First-principles data

ordered PbGeSe₁.₅Te₁.₅ in Cm, no. 8 was studied in GGA-PBEsol, where its average DOS within approximately ±0.4 eV of the Fermi level equals 0.507 states/eV per atom.
A neutral rhodium-on-tellurium antisite in pyrite-type RhTe₂ (24-site supercell) was studied in GGA-PBEsol, where its average DOS within approximately ±0.4 eV of the Fermi level equals 0.627 states/eV per atom.
Zr₂Ti₃MoN₆ in Cm, no. 8 was studied in GGA-PBEsol, where its average DOS within approximately ±0.4 eV of the Fermi level equals 0.415 states/eV per atom.
Within GGA-PBEsol, Pb substituting for Nb (3-fold site) in Ta2NbN3 in P3 (1 in 6) is found to have an average DOS within approximately ±0.4 eV of the Fermi level of 0.153 states/eV per atom.